Calculated properties

With r²SCAN + T-matrix and Boltzmann transport, we obtain for a Zr-for-Zn substitution (ZrZn) in ZnInGaO₄ (R3m) (ordered model, charge +2, no free-carrier scattering, 1e20 defects/cm³, averaged over directions) (remark: this method missed its lab check on dopants that give free carriers; the real, disordered material conducts heat much less well) a lattice thermal conductivity at 300 K (with only the defect's mass change) of 24.0 W/(m K).

With harmonic transition-state theory on RPBE//rev-vdW-DF2, we obtain for the conversion of adsorbed Mo(CH₃)F₅ and adsorbed hydrogen into adsorbed MoF₅ and adsorbed CH₄ on Mo(110) (remark: only an estimate, as no saddle converged; a reactant or product has no intact minimum) a log10 of the backward rate constant in s⁻¹ (300 °C, per site at unit coverages) of -11.6.

Calculations on flat, uncontaminated (110) face of B20 PtAl with Al as the outermost layer (cut with its top layer 0.65 Å above the next (Al/Pt) layer, primitive surface cell) with r²SCAN + Boltzmann transport (remark: this method missed its lab check on pure metals; leaves out conduction by topological surface states) yield a diffuseness 1 - p of electron scattering (share of drift momentum lost, 0 if specular) of 0.329, an added resistivity times thickness per surface of a thick film (averaged over current directions) of 22.02 μΩ cm nm, an added resistivity times thickness per surface of a thick film (current along [001]) of 17.82 μΩ cm nm, an added resistivity times thickness per surface of a thick film (current along [1-10]) of 26.29 μΩ cm nm, a diffuseness 1 - p of electron scattering (share of drift momentum lost, 0 if specular) (before relaxation) of 0.329 and an added resistivity times thickness per surface of a thick film (if it were fully diffuse) of 66.98 μΩ cm nm.

With rev-vdW-DF2//r²SCAN+rVV10, we obtain for HfCp2Me2 adsorbed on hydroxylated monoclinic ZrO2(-111), with 4.5 bridging OH per nm² (coverage 0.75 per nm², intact) (remark: not checked against measurements; a bond of the surface opens) an adsorption energy (negative if bound) of -0.90 eV.

With scalar-relativistic ωB97M-V, we obtain for an isolated pair of neutral Mn and Ge atoms (lowest electronic state found, relative to the separate atoms) (remark: not checked against measurements) an interaction energy (1.2 Å apart) of 40.45 eV, an interaction energy (1.3 Å apart) of 25.90 eV, an interaction energy (1.4 Å apart) of 16.33 eV, an interaction energy (1.5 Å apart) of 10.23 eV, an interaction energy (1.6 Å apart) of 6.443 eV and an interaction energy (1.8 Å apart) of 1.730 eV.

Calculations on the gas-phase dissociative ionization e⁻ + SeH(NEtMe) → SeH + NEtMe⁺ (rearranged) + 2 e⁻ with ωB97M-V//ωB97X-D3(BJ) (remark: not checked against measurements) yield a thermochemical threshold energy at 0 K of 7.14 eV.

With rev-vdW-DF2, we obtain for the surface step Ru(OH)* + H* → Ru* + H₂O* on the Ru(101̄1) surface (remark: the saddle is only one stage's, and another may be higher; DFT didn't follow the whole path) a Ru-O distance in the transition state (breaking bond) of 2.03 Å, a O-H distance in the transition state (forming bond) of 1.43 Å, a magnitude of the transition state's imaginary frequency (rigid slab) of 1103 cm-1, a net Bader charge on the adsorbate in the transition state of -0.07 e and a zero-point correction to the forward barrier of -0.06 eV.

With r²SCAN+rVV10, we obtain for the etch step (*Si)3Si(OH) + H2O(g) + H2O(g) → (*Si)2Si(OH)2 + *SiH + H2O(g) (H2O breaking the Si-Si back bond, with a second H2O as the proton's relay) on slab of Si(111) whose top-layer atoms are each capped with one H (1.15 nm² cell) (remark: its k-points omit Γ, so the gap may be too wide) a highest occupied level of the slab (before the step, relative to vacuum) of -4.98 eV, a lowest unoccupied level of the slab (before the step, relative to vacuum) of -3.56 eV and a highest occupied level of the slab (after the step, with any gaseous product gone, relative to vacuum) of -5.02 eV.

With ωB97M-V//ωB97X-D3(BJ), we obtain for the gas-phase dissociative ionization e⁻ + C2HF5 → CF3CHF + F⁺ + 2 e⁻ (parent molecule: pentafluoroethane) a thermochemical threshold energy at 0 K of 22.47 eV.

Calculations on a P-for-O substitution (PO) in α-Ga₂O₃ (R3̄c) with DD-RSH-CAM yield a distance from the P atom to its nearest neighbour, O (charge +3) of 1.63 Å, a displacement of the P atom from the lattice site (charge +3) of 1.36 Å, a distance from the P atom to its nearest neighbour, O (charge +1) of 1.69 Å, a displacement of the P atom from the lattice site (charge +1) of 0.87 Å, a distance from the P atom to its nearest neighbour, Ga (charge -1) of 2.16 Å and a displacement of the P atom from the lattice site (charge -1) of 0.06 Å.

With PBEsol on r²SCAN geometries, we obtain for substitutional Ag on the Ta site in amorphous Ru₅₀Ta₅₀ (mean over sites) (remark: not checked against measurements; a learned potential made the glass; only 2 sites gave a value) a substitution energy (against bulk Ag and bulk Ta) of 1.34 eV.

Calculations on an O atom (bonded to 2 In and 1 Ga; to 3 In and 1 Ga without the defect; 3.62 Å from the defect) at interstitial H (charge -1; as H on metal; nearest metals In at 1.8 Å, In at 2.1 Å, In at 3.1 Å, In at 3.5 Å and In at 3.7 Å) in a-InGaO (In:Ga = 3:1) with r2SCAN (remark: not checked against measurements; a learned potential made the glass; usually not the lowest form at this charge; without the cell's charged background, about 0.2 eV higher per unit of positive charge; with the core hole its sign may differ) yield an initial-state O 1s binding-energy shift (relative to its element's mean in the defect-free film) of -0.59 eV and an initial-state O 1s binding-energy shift (relative to the same atom without the defect) of -0.26 eV.

With HSE06 on r²SCAN+rVV10 geometries, we obtain for orthorhombic antipolar HfO₂ (space group No. 61, Pbca) containing silicon on 6.25% of its cation sites (clamped to the polar phase's (001) plane at -3% biaxial strain, in its own lowest orientation, one quasi-random Hf30Si2O64 cell) (remark: not checked against measurements) a highest filled level relative to the polar Pca21 film's (aligned at the anions) of 0.07 eV and a lowest empty level relative to the polar Pca21 film's (aligned at the anions) of -0.30 eV.

Calculations on the gas-phase reaction As(CF3)3 → As(CF3)2 + CF3 with ωB97M(2)//PBE0-D3(BJ) yield a bond dissociation enthalpy at 298 K of 261.3 kJ/mol.

Calculations on CCC* dissociation into C2* and C* on the Si-terminated Mo₅Si₃(110) surface with harmonic transition-state theory on r²SCAN+rVV10//rev-vdW-DF2 (remark: the same calculation in rev-vdW-DF2 missed its lab check on barriers; the saddle has no imaginary mode on a rigid slab) yield a log10 of the forward rate constant in s⁻¹ (200 °C) of -8.0, a log10 of the forward rate constant in s⁻¹ (300 °C) of -4.3, a log10 of the forward rate constant in s⁻¹ (400 °C) of -1.8 and a log10 of the backward rate constant in s⁻¹ (300 °C, per site at unit coverages) of 6.9.

Calculations on cyclo[CH₂CH₂CH₂CHCH]/MoSi₂(101̄1) (hexagonal, Si termination) with optB88-vdW//rev-vdW-DF2 (remark: the same calculation in rev-vdW-DF2 missed its lab check on binding energies) yield a harmonic free energy of adsorption at 10 Pa (200 °C) of -0.06 eV, a harmonic free energy of adsorption at 10 Pa (300 °C) of 0.22 eV and a harmonic free energy of adsorption at 10 Pa (400 °C) of 0.50 eV.

With a collision-limit estimate on r²SCAN-D4//PBE0-D3(BJ), we obtain for the gas-phase reaction SnH3(NMe2) → SnH2(NMe2) + H (remark: not checked against measurements) a log10 of an upper bound on the high-pressure rate constant in s⁻¹ (200 °C) of -13.6, a log10 of an upper bound on the high-pressure rate constant in s⁻¹ (300 °C) of -8.3 and a log10 of an upper bound on the high-pressure rate constant in s⁻¹ (400 °C) of -4.6.

Calculations on B-for-Si substitution at the (110) twin interface in MnP-type NiSi (one solute atom per 0.68 nm²) with r2SCAN (remark: not checked against measurements) yield a segregation energy from a substitutional site in bulk NiSi (negative if bound) (most stable site) of -0.39 eV.

With ωB97M-V//ωB97X-D3(BJ), we obtain for the gas-phase dissociative ionization e⁻ + C2F3I → CFI + CF2⁺ + 2 e⁻ (parent molecule: trifluoroiodoethylene) a thermochemical threshold energy at 0 K of 15.09 eV.

With scalar-relativistic r²SCAN, we obtain for an isolated neutral Lu–Pt atom pair (lowest electronic state found, spin-unrestricted) a net number of unpaired spins (1.1 Å apart) of 1, a net number of unpaired spins (1.2 Å apart) of 1, a net number of unpaired spins (1.3 Å apart) of 1, a net number of unpaired spins (1.4 Å apart) of 1, a net number of unpaired spins (1.5 Å apart) of 1 and a net number of unpaired spins (1.6 Å apart) of 1.

With ωB97M-V/C-PCM//B3LYP-D4, we obtain for the wet-etch step in which aqueous H₂O₂ breaks the Si-O bond of the SiO₂ cluster model Si(OH)₂F-OSi(OH)₃ while keeping its own O-O bond (3 further explicit waters, etchant at 1 mol/L, associative path) (remark: this method missed its lab check) a Gibbs energy of the product complex relative to the separated reactants (25 °C) of 45.7 kJ/mol.

Calculations on an antipolar Pbca Hf₀.₅Zr₀.₅O₂ (001) slab in vacuum (6 cation layers) (indexed on a 10.0 × 5.2 × 5.1 Å cell, Hf and Zr in alternate planes, at +3% biaxial strain, bare) with one-shot HSE06 on r²SCAN+rVV10 orbitals and geometries (remark: not checked against measurements; the k-mesh can miss a band edge) yield an electron affinity (from the bulk band edge, mean of both faces) of 3.45 eV.

Calculations on the reaction SiClOH* → SiOH* + Cl* on Ru/Si-terminated CsCl-type RuSi(110) with harmonic transition-state theory on optB88-vdW//rev-vdW-DF2 (remark: the same calculation in rev-vdW-DF2 missed its lab check on barriers) yield a log10 of the forward rate constant in s⁻¹ (200 °C) of 6.3, a log10 of the forward rate constant in s⁻¹ (300 °C) of 7.4, a log10 of the forward rate constant in s⁻¹ (400 °C) of 8.2 and a log10 of the backward rate constant in s⁻¹ (300 °C, per site at unit coverages) of 11.4.

Calculations on a top Al atom (originally bonded to 3 O and 3 F) carrying 3 Br (the surface has 3 F fewer) on fluorinated α-Al₂O₃(0001) with 15.3 F/nm² (1.37 nm² cell) with r²SCAN+rVV10 yield a Bader charge of the Al atom of 2.42 e, a total Bader charge of the ligands of -2.33 e, an outward displacement of the Al atom of 2.73 Å, a length of the Al atom's shortest bond to the surface of 1.87 Å and a number of the Al atom's remaining bonds to the surface of 1.

Calculations on the Ni interstitial (Niᵢ) in tetragonal perovskite BaTiO₃ with DD-RSH-CAM (remark: the perfect host is probably unstable at 0 K; a lower state may be missing; this method missed its lab check on levels) yield a zero phonon line (electron capture at charge +3) of 3.16 eV, a relaxation energy (electron capture at charge +3) of 0.92 eV, a mean phonon energy (electron capture at charge +3) of 75 meV, a lower bound on the Huang Rhys factor (electron capture at charge +3) of 12.4, a classical barrier to nonradiative capture (electron capture at charge +3) of 1.36 eV and an emission peak if radiative (electron capture at charge +3) of 2.24 eV.

Calculations on amorphous GeS₂ with one added Cu atom (Fermi level at mid-gap) with DD-PBE0 on r²SCAN geometries (remark: not checked against measurements; a learned potential made the glass; no lower charge was tried; the guest binds to a flaw of the glass in some cells) yield a most stable charge state of -1 e.

Calculations on the gas-phase dissociation MoO2Cl(OEt)⁺ → MoOCl(OEt)⁺ + O with ωB97M-V//ωB97X-D3(BJ) (remark: not checked against measurements; the ion is at best metastable) yield a dissociation energy at 0 K of 3.79 eV.

Calculations on wurtzite GaN with 33.3% Y on the cation sublattice ((0001) film at -1% biaxial strain, one quasi-random Ga32Y16N48 cell, uniform polarization reversal through the layered hexagonal structure) with LDA yield a spontaneous polarization (half the charge switched along c) of 113.6 μC/cm².

Calculations on the aqueous cleavage of the In-O bond of In(OH)2(H2O)-OZn(OH)(H2O)2 (a cluster model of an oxide of In, Ga, Zn or Sn, such as IGZO or ITO) by oxalic acid (3 further explicit waters, etchant at 1 mol/L, a path on which the metal first binds the new group) with B3LYP-D4/C-PCM (remark: this method missed its lab check; the metal has fewer neighbors than in many solids, so may react far more easily than its film; the metal may hold too few waters; ωB97M-V's barriers on metals are below measured ones; forms with a further bridge, which can be much lower, were left out) yield a Gibbs energy rise at 25 °C (between the two points that set ωB97M-V's barrier) of 40.4 kJ/mol.

Calculations on amorphous Al₃O₃N with one added Cu atom (charge +2, mean over cells' lowest sites) with r2SCAN (remark: this method missed its lab check; a learned potential made the glass; charge or spin leaves the guest in some cells) yield a distance from Cu to its nearest atom of 1.84 Å.

Calculations on the etch step (*Ge)(*GeH)GeF2 + HF(g) → (*Ge)GeF3 + *GeH2 (HF breaking the Ge-Ge chain bond; once the site has reacted with 1 HF) on Ge(110), with one H on each top Ge atom (1.36 nm² cell) with transition-state theory on HSE06-D3(BJ)//r²SCAN+rVV10 with a ωB97M-V cluster correction (remark: r2SCAN+rVV10 missed its lab check on barriers) yield a log10 of the rate of crossing the barrier in s⁻¹ (from the gas at 1 Torr, per free site, 25 °C) of -22.5, a log10 of the rate of crossing the barrier in s⁻¹ (from the gas at 1 Torr, per free site, 250 °C) of -11.7, a log10 of the rate of crossing the barrier in s⁻¹ (from the gas at 1 Torr, per free site, 600 °C) of -5.9, a log10 of the rate constant of crossing the barrier in s⁻¹ (from the adsorbed state, 25 °C) of -16.9 and a log10 of the rate constant of crossing the barrier in s⁻¹ (from the adsorbed state, 250 °C) of -4.5.

With r²SCAN ΔSCF on r²SCAN+rVV10 geometries, we obtain for a surface Ru atom (bonded to 6 Al and 4 Ru, and to Mo of the adsorbate; level with the adsorbate-free surface's top heavy atom) beside reacted MoOCl4 (split into Cl3MoO (on Al and Ru) and Cl (on Al and Ru)) on clean RuAl(110) (coverage 1.00 per nm²) (remark: its lab check passed, but had no case like this; its calibration, in a metal, may not carry over; other products may be lower) a core-level Ru 3d5/2 binding energy (from the Fermi level, calibrated to one measured line) of 279.27 eV.